DFT results

LDA on r2SCAN+rVV10 geometries predicts that a shorted capacitor of polar (Pca21) Hf0.5Zr0.5O2 (001) between Si-ended CoSi2(001) electrodes (8 cation planes thick, ordered alloy, fluorite-type CoSi2 strained to fit the film, abrupt single-domain model, polarization counted from cubic fluorite, with 1/2 O added for each outermost cation at its top interface, polarized away from the top interface) (remark: the same calculation in HSE06 missed its lab check; the electrode is strained by up to 5.1%) has an electron barrier (interface that the polarization points away from) of 2.12 eV, an electron barrier (interface that the polarization points toward) of 1.39 eV, a hole barrier (interface that the polarization points away from) of 1.84 eV and a hole barrier (interface that the polarization points toward) of 2.57 eV.
PBEsol with a finer k-mesh on r2SCAN+rVV10 geometries predicts that a tetragonal P42/nmc HfO₂ (100) film sandwiched between Ir(110) electrodes under short-circuit conditions (8 cation planes thick, clamped to the polar phase's lattice, pseudocubic indices, fourfold axis in the plane along the polar phase's long axis, fcc Ir strained to fit the film, abrupt single-domain model) (remark: the same calculation in HSE06 missed its lab check) has an electron barrier (mean of both interfaces) of 1.89 eV and a hole barrier (mean of both interfaces) of 2.59 eV.
r2SCAN+rVV10 gives the Ru/o-ZrO₂/Ru stack in short circuit ((111)-oriented Pca2_1 film, (0001)-oriented metal) (6 cation planes thick, hcp Ru strained to fit the film, abrupt single-domain model, polarization counted from cubic fluorite, with 1/2 N added for each outermost cation at its top interface, polarized toward the top interface) (remark: the same calculation in HSE06 missed its lab check) an electron barrier (interface that the polarization points away from) of 1.69 eV, an electron barrier (interface that the polarization points toward) of 2.04 eV, a hole barrier (interface that the polarization points away from) of 2.71 eV and a hole barrier (interface that the polarization points toward) of 2.36 eV.
spin-polarized r2SCAN+rVV10 on geometries relaxed without spin predicts that a polar Pca2_1 Hf₀.₅Zr₀.₅O₂(001) slab between the Ti faces of two TiN(111) electrodes shorted together (8 cation planes thick, ordered alloy, rock-salt TiN strained to fit the film, abrupt single-domain model, polarization counted from cubic fluorite, with Hf in place of all the outermost cations at its top interface, polarized away from the top interface) (remark: the same calculation in HSE06 missed its lab check; the film became distorted at an interface) has an electron barrier (interface that the polarization points away from) of 0.80 eV, an electron barrier (interface that the polarization points toward) of 0.38 eV, a hole barrier (interface that the polarization points away from) of 3.78 eV and a hole barrier (interface that the polarization points toward) of 4.20 eV.
LDA on r2SCAN+rVV10 geometries gives a wurtzite-structured Ga₀.₆₇Sc₀.₃₃N(0001) thin film with tungsten-terminated WN(0001) top and bottom electrodes shorted together (8 cation planes thick, ordered alloy with zigzag chains of the rarer cation, NiAs-type WN strained to fit the film, single domain) (remark: the same calculation in HSE06 missed its lab check; an interface reacted) an electron barrier (interface that the polarization points away from) of 0.93 eV, an electron barrier (interface that the polarization points toward) of 0.91 eV, a hole barrier (interface that the polarization points away from) of 2.13 eV and a hole barrier (interface that the polarization points toward) of 2.15 eV.
r2SCAN+rVV10 predicts that a polar Pca2_1 Hf₀.₅Zr₀.₅O₂(001) slab between the Ti faces of two TiB₂(0001) electrodes shorted together (8 cation planes thick, ordered alloy, AlB2-type TiB2 strained to fit the film, abrupt single-domain model, polarization counted from cubic fluorite) (remark: the same calculation in HSE06 missed its lab check; a band edge is near the Fermi level in r2SCAN+rVV10, so carriers may spill into the film; electrons in the film probably pin an interface's barrier) has an electron barrier (interface that the polarization points toward) of 0.14 eV.
r2SCAN+rVV10 predicts that a shorted capacitor of polar (Pca21) HfO2 (111) between Ru(0001) electrodes (8 cation planes thick, hcp Ru strained to fit the film, abrupt single-domain model, polarization counted from cubic fluorite) (remark: the same calculation in HSE06 missed its lab check) has an electron barrier (interface that the polarization points away from) of 2.10 eV, an electron barrier (interface that the polarization points toward) of 2.34 eV, a hole barrier (interface that the polarization points away from) of 2.85 eV and a hole barrier (interface that the polarization points toward) of 2.61 eV.
TASK on r2SCAN+rVV10 geometries predicts that a shorted capacitor of monoclinic (P21/c) Hf0.5Zr0.5O2 (001) between Pt(110) electrodes (8 cation planes thick, ordered alloy, clamped to the polar phase's lattice, twofold axis a along the polar phase's long axis, fcc Pt strained to fit the film, abrupt single-domain model) (remark: the same calculation in HSE06 missed its lab check; the electrode is strained by up to 5.7%; an electrode reconstructed) has an electron barrier (mean of both interfaces) of 2.44 eV and a hole barrier (mean of both interfaces) of 2.70 eV.
HSE06 band edges on the r2SCAN+rVV10 line-up gives the Mo/o-Hf₀.₅Zr₀.₅O₂/Mo stack in short circuit ((001)-oriented Pca2_1 film, (110)-oriented metal) (8 cation planes thick, ordered alloy, bcc Mo strained to fit the film, abrupt single-domain model, polarization counted from cubic fluorite, with V in place of all the outermost cations and 1/2 O added for each outermost cation at its top interface, polarized away from the top interface) (remark: this method missed its lab check; sensitive to spin) an electron barrier (interface that the polarization points away from) of 2.62 eV, an electron barrier (interface that the polarization points toward) of 1.89 eV, a hole barrier (interface that the polarization points away from) of 3.17 eV and a hole barrier (interface that the polarization points toward) of 3.90 eV.
LDA on r2SCAN+rVV10 geometries predicts that a polar Pca2_1 ZrO₂(001) slab between the Ti faces of two TiN(111) electrodes shorted together (8 cation planes thick, rock-salt TiN strained to fit the film, abrupt single-domain model, polarization counted from cubic fluorite, with 1/2 O added and 1/2 H added for each outermost cation at its top interface, polarized away from the top interface) (remark: the same calculation in HSE06 missed its lab check; a band edge is near the Fermi level in r2SCAN+rVV10, so carriers may spill into the film; electrons in the film probably pin an interface's barrier) has an electron barrier (interface that the polarization points away from) of 0.69 eV, an electron barrier (interface that the polarization points toward) of 0.22 eV, a hole barrier (interface that the polarization points away from) of 3.13 eV and a hole barrier (interface that the polarization points toward) of 3.60 eV.
HSE06 band edges on the r2SCAN+rVV10 line-up predicts that a tetragonal P42/nmc HfO₂ (100) film sandwiched between Rh(110) electrodes under short-circuit conditions (8 cation planes thick, clamped to the polar phase's lattice, pseudocubic indices, fourfold axis in the plane along the polar phase's long axis, fcc Rh strained to fit the film, abrupt single-domain model) (remark: this method missed its lab check) has an electron barrier (mean of both interfaces) of 2.62 eV and a hole barrier (mean of both interfaces) of 3.67 eV.
LDA on r2SCAN+rVV10 geometries predicts that a polar Pca2_1 HfO₂(001) slab between the Ti faces of two TiN(111) electrodes shorted together (8 cation planes thick, rock-salt TiN strained to fit the film, abrupt single-domain model, polarization counted from cubic fluorite, with 1/2 O added for each outermost cation at its top interface, polarized toward the top interface) (remark: the same calculation in HSE06 missed its lab check) has an electron barrier (interface that the polarization points away from) of 0.86 eV, an electron barrier (interface that the polarization points toward) of 0.74 eV, a hole barrier (interface that the polarization points away from) of 3.43 eV and a hole barrier (interface that the polarization points toward) of 3.55 eV.
PBEsol on r2SCAN+rVV10 geometries predicts that a short-circuited stack of SrO-terminated SrRuO₃(001) bottom electrode, tetragonal P4mm BaTiO₃ (001) film and Au(001) top electrode (17 cation planes thick, ending in TiO2, cubic perovskite SrRuO3 and fcc Au strained to fit the film, abrupt single-domain model, polarized away from the top interface, reached by spontaneous reversal from the opposite polarity) (remark: the same calculation in HSE06 missed its lab check; sensitive to the k-mesh; a band edge is near the Fermi level in r2SCAN+rVV10, so carriers may spill into the film) has an electron barrier (interface that the polarization points away from) of 0.09 eV, an electron barrier (interface that the polarization points toward) of 0.00 eV, a hole barrier (interface that the polarization points away from) of 1.73 eV and a hole barrier (interface that the polarization points toward) of 1.83 eV.
LDA on r2SCAN+rVV10 geometries gives a short-circuited TiN(111)/Al₀.₈₆B₀.₁₄N(0001)/TiN(111) capacitor with a wurtzite film and Ti-terminated electrodes (8 cation planes thick, ordered alloy with zigzag chains of the rarer cation, rock-salt TiN strained to fit the film, single domain) (remark: the same calculation in HSE06 missed its lab check; an interface reacted) an electron barrier (interface that the polarization points away from) of 1.64 eV, an electron barrier (interface that the polarization points toward) of 2.02 eV, a hole barrier (interface that the polarization points away from) of 2.90 eV and a hole barrier (interface that the polarization points toward) of 2.53 eV.
TASK on r2SCAN+rVV10 geometries gives a short-circuited Ag(111)/ZrO₂(111)/Ag(111) capacitor with the film in the ferroelectric Pca2_1 phase (6 cation planes thick, fcc Ag strained to fit the film, abrupt single-domain model, polarization counted from cubic fluorite) (remark: the same calculation in HSE06 missed its lab check; the electrode is strained by up to 6.2%) an electron barrier (interface that the polarization points away from) of 1.89 eV, an electron barrier (interface that the polarization points toward) of 1.34 eV, a hole barrier (interface that the polarization points away from) of 3.23 eV and a hole barrier (interface that the polarization points toward) of 3.77 eV.
HSE06 band edges on the r2SCAN+rVV10 line-up predicts that a shorted capacitor of polar (Pca21) Hf0.5Zr0.5O2 (001) on Ti-ended TiN(111) and under Al(111) (8 cation planes thick, ordered alloy, rock-salt TiN and fcc Al strained to fit the film, abrupt single-domain model, polarization counted from cubic fluorite, polarized toward the top interface) (remark: this method missed its lab check; the top electrode is strained by up to 6.9%; an electrode reconstructed) has an electron barrier (interface that the polarization points away from) of 1.47 eV, an electron barrier (interface that the polarization points toward) of 2.17 eV, a hole barrier (interface that the polarization points away from) of 4.32 eV and a hole barrier (interface that the polarization points toward) of 3.62 eV.
RPBE on r2SCAN+rVV10 geometries predicts that a shorted capacitor of wurtzite AlN (0001) on Pt(111) and under Ti-ended TiN(111) (8 cation planes thick, fcc Pt and rock-salt TiN strained to fit the film, abrupt single-domain model, polarized toward the top interface) (remark: the same calculation in HSE06 missed its lab check; an electrode reconstructed) has an electron barrier (interface that the polarization points away from) of 3.02 eV, an electron barrier (interface that the polarization points toward) of 2.23 eV, a hole barrier (interface that the polarization points away from) of 1.29 eV and a hole barrier (interface that the polarization points toward) of 2.08 eV.
PBEsol with a finer k-mesh on r2SCAN+rVV10 geometries gives a polar Pca2_1 HfO₂(001) slab between the C faces of two TiC(111) electrodes shorted together (8 cation planes thick, rock-salt TiC strained to fit the film, single domain, polarization counted from cubic fluorite) (remark: the same calculation in HSE06 missed its lab check; an electrode reconstructed; an interface reacted) an electron barrier (interface that the polarization points away from) of 1.57 eV, an electron barrier (interface that the polarization points toward) of 2.69 eV, a hole barrier (interface that the polarization points away from) of 2.92 eV and a hole barrier (interface that the polarization points toward) of 1.79 eV.
PBEsol on r2SCAN+rVV10 geometries gives a shorted MIM structure with iridium-terminated IrAl(001) plates and a (001)-oriented P4mm PbZr₀.₅Ti₀.₅O₃ insulator (17 cation planes thick, ending in (Zr,Ti)O2, ordered alloy, CsCl-type IrAl strained to fit the film, abrupt single-domain model) (remark: the same calculation in HSE06 missed its lab check; the electrode is strained by up to 5.7%; sensitive to the k-mesh; carriers spilled into the film in r2SCAN+rVV10, so barriers and fields reflect a pinned band edge, not the interface) an electron barrier (interface that the polarization points away from) of 0.93 eV, an electron barrier (interface that the polarization points toward) of -0.26 eV, a hole barrier (interface that the polarization points away from) of 1.49 eV and a hole barrier (interface that the polarization points toward) of 2.67 eV.
HSE06 band edges on the r2SCAN+rVV10 line-up gives the Ru/o-Hf₀.₅Zr₀.₅O₂/Ru stack in short circuit ((111)-oriented Pca2_1 film, (0001)-oriented metal) (6 cation planes thick, ordered alloy, hcp Ru strained to fit the film, abrupt single-domain model, polarization counted from cubic fluorite, with Sn in place of all the outermost cations at its top interface, polarized toward the top interface) (remark: this method missed its lab check) an electron barrier (interface that the polarization points away from) of 2.26 eV, an electron barrier (interface that the polarization points toward) of 2.55 eV, a hole barrier (interface that the polarization points away from) of 3.52 eV and a hole barrier (interface that the polarization points toward) of 3.23 eV.
HSE06 band edges on the r2SCAN+rVV10 line-up predicts that a shorted capacitor of tetragonal (P4mm) PbZr0.5Ti0.5O3 (001) between Ni-ended NiAl(001) electrodes (16 cation planes thick, ending in (Zr,Ti)O2 below and PbO above, ordered alloy, CsCl-type NiAl strained to fit the film, abrupt single-domain model, polarized toward the top interface) (remark: this method missed its lab check) has an electron barrier (interface that the polarization points away from) of 1.66 eV, an electron barrier (interface that the polarization points toward) of 0.99 eV, a hole barrier (interface that the polarization points away from) of 1.88 eV and a hole barrier (interface that the polarization points toward) of 2.55 eV.
TASK on r2SCAN+rVV10 geometries predicts that a shorted capacitor of wurtzite Al0.67Sc0.33N (0001) between Mo(110) electrodes (8 cation planes thick, ordered alloy with zigzag chains of the rarer cation, bcc Mo strained to fit the film, abrupt single-domain model, with Pt in place of the metal of the electrode's first plane at its top interface, polarized toward the top interface) (remark: the same calculation in HSE06 missed its lab check; an electrode reconstructed) has an electron barrier (interface that the polarization points away from) of 1.36 eV, an electron barrier (interface that the polarization points toward) of 2.00 eV, a hole barrier (interface that the polarization points away from) of 2.64 eV and a hole barrier (interface that the polarization points toward) of 2.00 eV.
spin-polarized r2SCAN+rVV10 on geometries relaxed without spin predicts that a short-circuited Pd(111)/ZrO₂(111)/Pd(111) capacitor with the film in the ferroelectric Pca2_1 phase (6 cation planes thick, fcc Pd strained to fit the film, abrupt single-domain model, polarization counted from cubic fluorite) (remark: the same calculation in HSE06 missed its lab check) has an electron barrier (interface that the polarization points away from) of 2.14 eV, an electron barrier (interface that the polarization points toward) of 1.98 eV, a hole barrier (interface that the polarization points away from) of 2.25 eV and a hole barrier (interface that the polarization points toward) of 2.41 eV.
PBEsol on r2SCAN+rVV10 geometries gives a shorted capacitor of polar (Pca21) ZrO2 (001) between W(110) electrodes (8 cation planes thick, bcc W strained to fit the film, abrupt single-domain model, polarization counted from cubic fluorite, with 1/2 O removed and 1/2 F added for each outermost cation at its top interface, polarized away from the top interface) (remark: the same calculation in HSE06 missed its lab check) an electron barrier (interface that the polarization points away from) of 1.15 eV, an electron barrier (interface that the polarization points toward) of 1.63 eV, a hole barrier (interface that the polarization points away from) of 2.70 eV and a hole barrier (interface that the polarization points toward) of 2.22 eV.